- MgNb in R3̄m, rhombohedral: r²SCAN density 5.08 g/cm³, energy above competing phases 311 meV/atom, cohesive energy 3.76 eV/atom, states at Fermi level 1.00 per eV per atom